When the transition state in the aqueous oxidation of the Si-H bond of Si-H at a corner of a ten-atom cage cut from silicon and capped with H, as on a (111) face (a cluster model of silicon) by peracetic acid (3 further explicit waters, etchant at 1 mol/L, one-step oxidation; at this point: Si-O forms, H-O forms, Si-H breaks, O-O breaks and 4 H transfers) is calculated with B3LYP-D4/C-PCM, the distance between the central Si and the leaving H is 1.592 Å, the magnitude of the unstable-mode frequency is 780 cm-1, the Si···O distance for the bond being formed is 2.947 Å and the ∠(incoming group···central atom–leaving group) is 5 °.

We ran ωB97X-D3(BJ) on gaseous SiH3SiH⁻ (doublet, anion of: silylsilylene) and found that its centre-to-ligand Si–H distance is 1.541 Å, its r(Si-Si) is 2.342 Å and its H-Si-Si angle (at the central atom) is 90 degrees.

When the gas-phase oxidative addition MoCp2 + SiH4 → MoH(SiH3)Cp2 is calculated with ωB97X-D3(BJ), the separation in the product of the silicon and hydrogen atoms whose bond was cleaved is 2.35 Å, the Mayer bond order between the formerly bonded Si and H atoms in the product is 0.07, the Mo-Si distance in the product (new bond) is 2.49 Å, the Mayer bond index for the Mo-Si bond formed in the product is 0.89, the Mo-H distance in the product (new bond) is 1.68 Å and the Mayer bond index for the Mo-H bond formed in the product is 0.76.

We ran PBE0-D3(BJ) on gaseous SiH and found that its d(Si-H), centre to ligand is 1.531 Å, its IAO net atomic charge on the central silicon atom is 0.11 e and its central-atom Si charge from Bader charge analysis is 0.71 e.